Computed values

monoclinic Mg$_{2}$Zn$_{2}$Se$_{3}$Te (C2, No. 5) was studied in vdW-DF, where its formation energy equals -0.98 eV/atom.

Within vdW-DF3-opt1, orthorhombic Sr$_{2}$Y$_{2}$AgAuSe$_{2}$Te$_{4}$ (Amm2, No. 38) is found to have a formation energy of -1.36 eV/atom.

KTlPb2Br6 (R3) was studied in AM05 (remark: doubtful: it includes the strain energy of another functional's geometry), where its formation energy equals -1.11 eV/atom.

monoclinic molybdenum diphosphide (C2/m, No. 12) was studied in r2SCAN, where its formation energy equals -0.52 eV/atom.